ilmenite sodium antimonate was studied in r²SCAN, where its phonon thermal conductivity κ_ph in the direction where it is highest, from the Boltzmann equation with r2SCAN at 300 K equals 12.01 W/m-K.
lithium scandate [I41/amd, No. 141] was studied in r²SCAN, where its phonon thermal conductivity κ_ph in the direction where it is highest, from the Boltzmann equation with r2SCAN at 300 K equals 5.81 W/m-K.
Within r2SCAN+D4, MoTeS [P-3m1] is found to have a phonon thermal conductivity κ_ph in the direction where it is highest, from the Boltzmann equation with r2SCAN at 300 K of 43.10 W/m-K.
hafnon (hafnium orthosilicate) was studied in r²SCAN, where its phonon thermal conductivity κ_ph in the direction where it is highest, from the Boltzmann equation with r2SCAN at 300 K equals 22.23 W/m-K.
Mg3Ti2O7 [Cmc21] was studied in r²SCAN, where its phonon thermal conductivity κ_ph in the direction where it is highest, from the Boltzmann equation with r2SCAN at 300 K equals 4.06 W/m-K.
Li5AlO4 [Pmmn] was studied in r²SCAN, where its phonon thermal conductivity κ_ph in the direction where it is highest, from the Boltzmann equation with r2SCAN at 300 K equals 10.37 W/m-K.
Within r2SCAN+rVV10, ZnIn2SnSb4 [I-42m, No. 121] is found to have a phonon thermal conductivity κ_ph in the direction where it is highest, from the Boltzmann equation with r2SCAN at 300 K of 11.19 W/m-K.
Within r²SCAN, ordered Mg0.75Zn0.25Te [P-43m, No. 215] is found to have a phonon thermal conductivity κ_ph in the direction where it is highest, from the Boltzmann equation with r2SCAN at 300 K of 11.65 W/m-K and a lattice thermal conductivity enhancement on isotopic purification at 300 K (r2SCAN) of 4.2 %.
Mg3ZnSe4 [P-43m] was studied in r2SCAN+rVV10, where its phonon thermal conductivity κ_ph in the direction where it is highest, from the Boltzmann equation with r2SCAN at 300 K equals 15.57 W/m-K.
ScSbS3 [Pnma] (temperature: 300) was studied in r2SCAN+rVV10, where its phonon thermal conductivity κ_ph in the direction where it is highest, from the Boltzmann equation with r2SCAN at 300 K equals 5.27 W/m-K, its κ_L (avg., isotopically pure, 300 K, r2SCAN-BTE) equals 2.65 W/m-K, its Γ_4ph/Γ_total of heat-carrying phonons at 300 K (r2SCAN, BTE) equals 10.3 %, its Λ at κ_cum/κ_L = 0.5 (r2SCAN phonon BTE, 300 K) equals 13.4 nm, its κ_L along a at 300 K (BTE, r2SCAN) equals 1.52 W/m-K and its phonon thermal conductivity along b at 300 K from r²SCAN Boltzmann transport calculations equals 5.27 W/m-K.
Within r²SCAN, SrAs2O6 [P63/mcm, No. 193] is found to have a phonon thermal conductivity κ_ph in the direction where it is highest, from the Boltzmann equation with r2SCAN at 300 K of 18.81 W/m-K.
Within r2SCAN+rVV10, InGaS3 [Cmc21, No. 36] is found to have a phonon thermal conductivity κ_ph in the direction where it is highest, from the Boltzmann equation with r2SCAN at 300 K of 8.21 W/m-K.
chalcopyrite CuAlSe2 [I-42d] (temperature: 300) was studied in r²SCAN, where its phonon thermal conductivity κ_ph in the direction where it is highest, from the Boltzmann equation with r2SCAN at 300 K equals 6.13 W/m-K, its κ_L (avg., isotopically pure, 300 K, r2SCAN-BTE) equals 5.79 W/m-K, its Γ_4ph/Γ_total of heat-carrying phonons at 300 K (r2SCAN, BTE) equals 14.3 %, its Λ at κ_cum/κ_L = 0.5 (r2SCAN phonon BTE, 300 K) equals 151.7 nm, its κ_L along a at 300 K (BTE, r2SCAN) equals 5.55 W/m-K and its phonon thermal conductivity along b at 300 K from r²SCAN Boltzmann transport calculations equals 5.55 W/m-K.
Ca3PbSe4 [Pmmm, No. 47] was studied in r2SCAN+rVV10, where its phonon thermal conductivity κ_ph in the direction where it is highest, from the Boltzmann equation with r2SCAN at 300 K equals 6.15 W/m-K.
zinc-blende boron arsenide was studied in r²SCAN, where its phonon thermal conductivity κ_ph in the direction where it is highest, from the Boltzmann equation with r2SCAN at 300 K equals 1412.33 W/m-K.
Mg3ZnS4 [P-43m] was studied in r²SCAN, where its phonon thermal conductivity κ_ph in the direction where it is highest, from the Boltzmann equation with r2SCAN at 300 K equals 17.73 W/m-K.
Li2SrSiTe4 [I-42m, No. 121] was studied in r2SCAN+rVV10, where its phonon thermal conductivity κ_ph in the direction where it is highest, from the Boltzmann equation with r2SCAN at 300 K equals 1.57 W/m-K.
Within r2SCAN+rVV10, ordered InSe0.75S0.25 [Cm, No. 8] (temperature: 300) is found to have a phonon thermal conductivity κ_ph in the direction where it is highest, from the Boltzmann equation with r2SCAN at 300 K of 10.52 W/m-K, a κ_L (avg., isotopically pure, 300 K, r2SCAN-BTE) of 7.17 W/m-K, a Γ_4ph/Γ_total of heat-carrying phonons at 300 K (r2SCAN, BTE) of 15.3 %, a Λ at κ_cum/κ_L = 0.5 (r2SCAN phonon BTE, 300 K) of 88.1 nm, a κ_L along a at 300 K (BTE, r2SCAN) of 1.62 W/m-K and a phonon thermal conductivity along b at 300 K from r²SCAN Boltzmann transport calculations of 10.52 W/m-K.
Within r2SCAN+rVV10, ZnAlAsTe [R3m, No. 160] is found to have a phonon thermal conductivity κ_ph in the direction where it is highest, from the Boltzmann equation with r2SCAN at 300 K of 25.59 W/m-K.
PbTi2O6 [Pbcn] (temperature: 300, grain: 20) was studied in r²SCAN, where its phonon thermal conductivity κ_ph in the direction where it is highest, from the Boltzmann equation with r2SCAN at 300 K equals 4.53 W/m-K, its κ_L (avg., isotopically pure, 300 K, r2SCAN-BTE) equals 3.99 W/m-K, its Γ_4ph/Γ_total of heat-carrying phonons at 300 K (r2SCAN, BTE) equals 5.9 %, its Λ at κ_cum/κ_L = 0.5 (r2SCAN phonon BTE, 300 K) equals 37.2 nm, its κ_L along a at 300 K (BTE, r2SCAN) equals 4.24 W/m-K and its phonon thermal conductivity along b at 300 K from r²SCAN Boltzmann transport calculations equals 3.08 W/m-K.
Ag2Ga2Te3Se [C2, No. 5] was studied in r2SCAN+rVV10, where its phonon thermal conductivity κ_ph in the direction where it is highest, from the Boltzmann equation with r2SCAN at 300 K equals 1.11 W/m-K.
LiScS2 [R-3m, No. 166] was studied in r²SCAN, where its phonon thermal conductivity κ_ph in the direction where it is highest, from the Boltzmann equation with r2SCAN at 300 K equals 6.82 W/m-K.
Sr4HfO6 [R-3c, No. 167] was studied in r²SCAN, where its phonon thermal conductivity κ_ph in the direction where it is highest, from the Boltzmann equation with r2SCAN at 300 K equals 3.76 W/m-K.
zinc telluride (temperature: 300) was studied in r2SCAN+rVV10, where its phonon thermal conductivity κ_ph in the direction where it is highest, from the Boltzmann equation with r2SCAN at 300 K equals 20.55 W/m-K, its κ_L (avg., isotopically pure, 300 K, r2SCAN-BTE) equals 21.49 W/m-K, its Γ_4ph/Γ_total of heat-carrying phonons at 300 K (r2SCAN, BTE) equals 26.8 %, its Λ at κ_cum/κ_L = 0.5 (r2SCAN phonon BTE, 300 K) equals 451.9 nm, its κ_L along a at 300 K (BTE, r2SCAN) equals 20.55 W/m-K and its phonon thermal conductivity along b at 300 K from r²SCAN Boltzmann transport calculations equals 20.55 W/m-K. In experiments on it, the thermal conductivity is 0.18 W/(cm K) (300 K, lattice part).
Within r2SCAN+rVV10, calcium iodide [P-3m1, No. 164] is found to have a phonon thermal conductivity κ_ph in the direction where it is highest, from the Boltzmann equation with r2SCAN at 300 K of 3.04 W/m-K.
Ti2SnO6 [P-31m] was studied in r²SCAN, where its phonon thermal conductivity κ_ph in the direction where it is highest, from the Boltzmann equation with r2SCAN at 300 K equals 8.29 W/m-K.
PdTeCl2 [P-1, No. 2] was studied in r2SCAN+rVV10, where its phonon thermal conductivity κ_ph in the direction where it is highest, from the Boltzmann equation with r2SCAN at 300 K equals 3.74 W/m-K.
Within r²SCAN, corundum-type gallium(III) oxide is found to have a phonon thermal conductivity κ_ph in the direction where it is highest, from the Boltzmann equation with r2SCAN at 300 K of 16.93 W/m-K.
Zn2SiTe4 [Pnma, No. 62] (temperature: 300, grain: 20) was studied in r²SCAN, where its phonon thermal conductivity κ_ph in the direction where it is highest, from the Boltzmann equation with r2SCAN at 300 K equals 1.90 W/m-K, its κ_L (avg., isotopically pure, 300 K, r2SCAN-BTE) equals 1.72 W/m-K, its Γ_4ph/Γ_total of heat-carrying phonons at 300 K (r2SCAN, BTE) equals 9.7 %, its Λ at κ_cum/κ_L = 0.5 (r2SCAN phonon BTE, 300 K) equals 52.6 nm, its κ_L along a at 300 K (BTE, r2SCAN) equals 1.41 W/m-K and its phonon thermal conductivity along b at 300 K from r²SCAN Boltzmann transport calculations equals 1.74 W/m-K.
Within r2SCAN+rVV10, AgGaTeSe [I212121, No. 24] is found to have a phonon thermal conductivity κ_ph in the direction where it is highest, from the Boltzmann equation with r2SCAN at 300 K of 0.64 W/m-K.
Cu2SnBr6 [R-3] was studied in r2SCAN+rVV10, where its phonon thermal conductivity κ_ph in the direction where it is highest, from the Boltzmann equation with r2SCAN at 300 K equals 1.10 W/m-K.
GaAl2As3 [Cc, No. 9] was studied in r²SCAN, where its phonon thermal conductivity κ_ph in the direction where it is highest, from the Boltzmann equation with r2SCAN at 300 K equals 42.70 W/m-K.